Computed values

At the DD-PBE0 on HSE06 geometries level, an iridium atom occupying an aluminum lattice site (IrAl) in corundum (alumina) (charge +3, spin 3/2, about C3 symmetry, nucleus: Ir with 6 O at 1.87 to 1.94 Å, part of the defect and with the most spin) (remark: transition-metal guests' couplings missed their lab check; the orbital term is left out, and may be large; the isotropic part lacks core polarization) shows an anisotropic ¹⁹³Ir hyperfine constant b (A∥ = a + 2b) of -0.04 MHz.

According to PBEsol on HSE06 geometries, an iridium atom occupying a zinc lattice site (IrZn) in zincite (zinc oxide) (charge 0, spin 3/2, about C3v symmetry, nucleus: Ir with 4 O at 2.13 to 2.15 Å, part of the defect and with the most spin) (remark: transition-metal guests' couplings missed their lab check; the orbital term is left out, and may be large; the isotropic part lacks core polarization) has an anisotropic ¹⁹³Ir hyperfine constant b (A∥ = a + 2b) of 0.79 MHz.